Q: What does r²SCAN give for triclinic ZnAg$_2$BaF$_8$ (P$\bar{1}$)?
A: The m$_h$* at 3° from [1$\bar{1}$0] is 3.3 m0, the m$_h$* at 11° from [110] is 11 m0 and the hole effective mass at 3° from the normal to the ab plane is 40 m0.

Q: What does r²SCAN give for monoclinic SrHAsO$_4$ (P2/c)?
A: The m$_h$* at 4° from [10$\bar{1}$] is 1.9 m0, the m$_h$* at 7° from [101] is 13 m0 and the effective mass of holes in the b direction is 14 m0.

Q: What does r²SCAN give for trigonal Ru$_2$RbCs$_3$O$_8$ (P$\bar{3}$m1)?
A: The hole effective mass in the ab plane is 23 m0.

Q: What does r²SCAN give for triclinic ZnCd$_2$SrF$_8$ (P$\bar{1}$)?
A: The m$_h$* at 22° from [1$\bar{1}$0] is 6.5 m0, the m$_h$* at 24° from [110] is 7.5 m0 and the m$_h$* at 19° from [111] is 15 m0.